Simulation summary

amorphous Hf0.31Y0.29Zr0.26Al0.14Ox
functional: r2SCAN+rVV10
remark: a learned potential made the glass; this method failed its lab check; its conductivities tend to be low
Allen–Feldman κ at 600 K: 1.03 W/m-K

amorphous Se0.62Ge0.24Te0.14
functional: r2SCAN+rVV10
remark: a learned potential made the glass; its conductivities tend to be high
Cahill minimum lattice thermal conductivity at 300 K: 0.24 W/m-K
Cahill-Pohl minimum thermal conductivity at high temperature: 0.24 W/m-K
longitudinal speed of sound: 2.10 km/s
transverse sound velocity: 1.13 km/s

amorphous Se0.6Sb0.23Ga0.17
functional: r2SCAN+rVV10
remark: a learned potential made the glass; this method failed its lab check; its conductivities tend to be low
harmonic Allen-Feldman heat conductivity at 300 K: 0.180 W/m-K
thermal diffusivity D at T = 300 K: 0.131 mm²/s

amorphous W50N39Si11
functional: r²SCAN
remark: a learned potential made the glass; this method failed its lab check
total thermal conductivity κ_tot at 600 K: 5.39 W/m-K

amorphous indium gallium zinc oxide (Ga/(In+Ga+Zn) = 0.34, Zn/(In+Ga+Zn) = 0.15)
functional: r2SCAN with HSE06's shift
remark: a learned potential made the glass
index of refraction (n) for 633 nm light: 2.047

amorphous Sb0.52Se0.21Te0.14S0.13
functional: r2SCAN+rVV10
remark: a learned potential made the glass
density: 5.39 g/cm3

amorphous indium gallium tin oxide (Ga/(In+Ga+Sn) = 0.24, Sn/(In+Ga+Sn) = 0.19)
functional: r2SCAN+rVV10
remark: a learned potential made the glass
⟨Z*⟩ of Ga: 3.01 e
⟨Z*⟩ of In: 3.29 e
⟨Z*⟩ of O: -2.11 e
⟨Z*⟩ of Sn: 4.02 e

amorphous Zr0.42Al0.23Hf0.18Si0.17Ox
functional: r2SCAN+rVV10
remark: a learned potential made the glass
harmonic vibrational heat capacity per unit mass at 500 K: 0.557 J g⁻¹ K⁻¹
harmonic vibrational heat capacity per unit mass at 600 K: 0.581 J g⁻¹ K⁻¹

amorphous Zn0.7Si0.3Ox
functional: r2SCAN+rVV10
remark: a learned potential made the glass
harmonic vibrational heat capacity per unit mass at 500 K: 0.661 J g⁻¹ K⁻¹
harmonic vibrational heat capacity per unit mass at 600 K: 0.688 J g⁻¹ K⁻¹

amorphous hafnium lutetium oxynitride (Hf0.64Lu0.36O0.728N0.728)
functional: r2SCAN+rVV10
remark: a learned potential made the glass; this method failed its lab check; its conductivities tend to be low
Allen–Feldman κ at 600 K: 0.870 W/m-K

amorphous Hf33Ta30Al27La10 oxide
functional: r2SCAN+rVV10
remark: a learned potential made the glass
density: 7.399 g/cm3
Young's modulus: 123.255 GPa
mean coordination of the cations: 5.925
mean bond length: 2.065 Å
E_form: -3.396 eV atom⁻¹

amorphous gallium-oxygen (40 at.% Ga and 60 at.% O), substitutional tellurium on the gallium site (Te_Ga), mean across sites
functional: HSE
remark: this method missed its lab check; a learned potential made the glass; only 2 of 6 sites gave a value
vertical CTL (+3 → +2) vs. VBM: 3.19 eV
vertical (Franck–Condon) +3 → +2 transition level below the CBM: 0.57 eV